Crystal, Case, Theory, Net Bader charge on the adsorbate's original atoms [e], Work function change on adsorption [eV]
SnCl₄ adsorption complex on clean Ru(0001), "coverage 0.99 per nm², reacted: split into Sn (on Ru) and 4 × Cl (on Ru), 4 Sn-Cl bonds opened", r²SCAN+rVV10, -1.52, -0.28